PBEsol gives Hf3V2N5 (space group No. 71) a volume of 10.4 A^3/atom.

PET-OMat-S (machine-learned potential) predicts that InBeP (space group No. 129) has a volume of 19.1 A^3/atom.